## α-cristobalite SiO2(101) with 4.9 single silanols per nm², band of the Si-O stretch of OH bonded to Si (mixed with the bend of OH bonded to Si; motion of the slab's own bonds; one mode per cell) at the reacting site after the step O-MoOCl3* + H2S → O-MoOCl2(SH)* + HCl (earlier: MoOCl4 binds at O-H and loses Cl as HCl), 1.6 nm² cell
rev-vdW-DF2 results
remark: such values missed their lab check in r2SCAN+rVV10; the product may have lower forms
wave number (harmonic): 920 cm⁻¹

## lone Os ad-atom on Ru(0001)
transition-state theory on r2SCAN+rVV10 results
remark: this method missed its lab check on barriers
hopping rate per path in the easiest direction at 25 °C: 9.8 s⁻¹
hopping rate per path in the easiest direction at 100 °C: 2100 s⁻¹
hopping rate per path in the easiest direction at 250 °C: 910000 s⁻¹
hopping rate per path in the easiest direction at 400 °C: 2.7e+07 s⁻¹

## non-crystalline Ga2O3, O atom (bonded to 3 Ga; 2.84 Å from the defect) at an O vacancy holding one H (charge -1; as H on metal; the missing O was bonded to 3 Ga; nearest metals Ga at 1.5 Å, Ga at 1.7 Å, Ga at 2.0 Å, Ga at 3.1 Å and Ga at 3.3 Å)
LAK on r2SCAN geometries results
remark: such values missed their lab check; a learned potential made the glass; metals trap two of the electrons
¹⁷O quadrupole coupling constant (C_Q): 4.58 MHz

## m-HfO2, substitutional W on the Hf site neighboring substitutional La on the Hf site, charge 0, spin 1/2, about C1 symmetry, nucleus: O with 3 Hf at 2.09 to 2.39 Å, 1 W at 2.17 Å and 1 O at 2.32 Å, 2.17 Å from the atom with the most spin
DD-PBE0 on HSE06 geometries results
remark: the sign means little, as η is near 1
¹⁷O CQ: -2.46 MHz